Calculated properties

According to PBEsol, orthorhombic MnPd5 in Cmmm has a compression modulus of 187 GPa.
At the MACE-MPA-0 (machine-learned potential) level, cubic HfZn3 in Pm-3m shows a compression modulus of 128 GPa.
At the PET-OMat-S (machine-learned potential) level, monoclinic In3Al3P5Sb in Cm shows a compression modulus of 63 GPa.
At the PBEsol level, V3SnN in Pm-3m shows a compression modulus of 218 GPa.
At the HSE06 level, cubic Ti4BN3 in Pm-3m shows a compression modulus of 281 GPa.
According to BEEF-vdW, LaAgIn3 in I4mm has a compression modulus of 50 GPa.
According to PBEsol, rhombohedral BaPdInAl in R3m has a compression modulus of 51 GPa.
At the PET-OMat-S (machine-learned potential) level, monoclinic Cu2NiPbO4 in P2/m (remark: not the ground state) shows a compression modulus of 104 GPa.
According to PET-MAD-S 1.6+D3(BJ) (machine-learned potential), monoclinic Cs2K3NaH4Cl2 in C2 has a compression modulus of 13 GPa.
According to PET-OMat-S (machine-learned potential), monoclinic Sn3Ge3S2Te4 in Cm has a compression modulus of 28 GPa.
At the PBEsol level, CaZn4O5 in I4/mmm shows a compression modulus of 155 GPa.
At the PBEsol level, rhombohedral Sr2Rh3Al in R-3m shows a compression modulus of 104 GPa.